Computed values

formula	space group	case	theory	remark	result
4H-silicon carbide	#186	Cl–F defect pair (Cl_C–F_i), k configuration on the C sublattice, M(q = +2) = 0 μ_B, M(q = +1) = 1 μ_B	HSE06	such energies were too low in their lab check	E_em for electron capture at q = +2 (vertical, if radiative) 0.54 eV; E_opt (vertical), electron photoionization to the conduction band from charge +1 1.51 eV; vertical emission energy for recombination of a valence band hole with the defect in charge state +1 1.63 eV; vertical absorption energy for exciting a valence band electron to the defect at charge +2 2.60 eV
gallium nitride	-	Fe–vacancy defect pair (FeGa–VGa), total spin moment of 3 μB in the +1 charge state and 2 μB in the 0 charge state	r2SCAN	the spin is unsure; may be a broken-symmetry spin state; such energies were too low in their lab check	E_em for electron capture at q = +1 (vertical, if radiative) 1.89 eV; vertical absorption energy for exciting a valence band electron to the defect at charge +1 0.48 eV